First-principles data

- titanium aluminide (TiAl) [P4/mmm, no. 123], L10 structure, in tension along [100], other stresses relaxed: PBEsol true stress at 1% tensile strain 1.15 GPa, true stress at 2.5% tensile strain 3.03 GPa, true stress at 5% tensile strain 6.18 GPa, true stress at 7.5% tensile strain 9.30 GPa, true stress at 10% tensile strain 12.2 GPa, true stress at 12.5% tensile strain 14.8 GPa
- gallium antimonide (GaSb) [F-43m, no. 216], under a constant hydrostatic tension of 2 GPa, in tension along [100], other stresses relaxed, stress and strain counted from the hydrostatic state: RPBE true stress at 15% tensile strain 6.33 GPa, true stress at 17.5% tensile strain 6.99 GPa, true stress at 20% tensile strain 7.47 GPa, true stress at 22.5% tensile strain 7.84 GPa, true stress at 25% tensile strain 8.12 GPa, true stress at 27.5% tensile strain 8.30 GPa
- hafnium disulfide (HfS2) [P-3m1, no. 164], 1T polytype, in tension along [2-1-10], other stresses relaxed: r2SCAN+rVV10 true stress at 1% tensile strain 1.42 GPa, true stress at 2.5% tensile strain 3.42 GPa, true stress at 5% tensile strain 6.41 GPa, true stress at 7.5% tensile strain 9.04 GPa, true stress at 10% tensile strain 11.4 GPa, true stress at 12.5% tensile strain 13.4 GPa
- copper (Cu) [Fm-3m, no. 225], in uniaxial strain normal to (100), lateral lattice held: RPBE (remark: past the first instability in r2SCAN) true stress at 15% tensile strain 15.8 GPa
- Mo [Im-3m], ordered alloy with Nb on 1 of 16 Mo sites, neutral Mo15Nb cell of symmetry Pm-3m, in tension along [100], other stresses relaxed: PBEsol true stress at 1% tensile strain 3.86 GPa, true stress at 2.5% tensile strain 9.17 GPa, true stress at 5% tensile strain 17.0 GPa, true stress at 7.5% tensile strain 23.7 GPa, true stress at 10% tensile strain 28.3 GPa, true stress at 11.2% tensile strain 29.5 GPa
- niobium nitride (NbN) [Fm-3m, no. 225], under a constant hydrostatic pressure of 4 GPa, in tension along [111], other stresses relaxed, stress and strain counted from the hydrostatic state: RPBE (remark: in r2SCAN the structure is unstable, or nearly so, even before it's strained) true stress at 30% tensile strain 67.2 GPa, true stress at 32.5% tensile strain 73.0 GPa, true stress at 35% tensile strain 78.5 GPa, true stress at 37.5% tensile strain 83.3 GPa, true stress at 40% tensile strain 87.3 GPa, true stress at 42.5% tensile strain 90.6 GPa
- gallium nitride (GaN) [P63mc, no. 186], periodically ordered alloy containing 1 B_Ga per 8 Ga lattice sites, wurtzite structure, neutral Ga7BN8 cell of symmetry P3m1, in tension along [0001], other stresses relaxed: RPBE (remark: past the peak, where the crystal may have given way) true stress at 8.4% tensile strain 18.1 GPa
- silicon carbide (SiC) [P63mc, no. 186], 6H polytype, in tension along [10-10], other stresses relaxed: RPBE true stress at 1% tensile strain 4.44 GPa, true stress at 2.5% tensile strain 10.9 GPa, true stress at 5% tensile strain 20.8 GPa, true stress at 7.5% tensile strain 29.5 GPa, true stress at 10% tensile strain 36.9 GPa, true stress at 12.5% tensile strain 42.6 GPa
- platinum dialuminide (PtAl2) [Fm-3m, no. 225], fluorite-type structure, in tension along [221], other stresses relaxed: PBEsol (remark: past the first instability in r2SCAN) true stress at 12.5% tensile strain 12.5 GPa, true stress at 15% tensile strain 13.9 GPa, true stress at 17.5% tensile strain 14.6 GPa, true stress at 20% tensile strain 15.1 GPa, true stress at 22.5% tensile strain 16.6 GPa, true stress at 25% tensile strain 18.0 GPa
- sodium chloride (NaCl) [Fm-3m, no. 225], in tension along [111], other stresses relaxed: RPBE true stress at 15% tensile strain 4.65 GPa, true stress at 17.5% tensile strain 5.36 GPa, true stress at 20% tensile strain 6.04 GPa
- niobium trialuminide (NbAl3) [I4/mmm, no. 139], D022 structure, in tension along [100], other stresses relaxed: r2SCAN true stress at 1% tensile strain 2.24 GPa, true stress at 2.5% tensile strain 5.53 GPa, true stress at 5% tensile strain 10.7 GPa, true stress at 7.5% tensile strain 15.4 GPa, true stress at 10% tensile strain 19.5 GPa, true stress at 12.5% tensile strain 22.8 GPa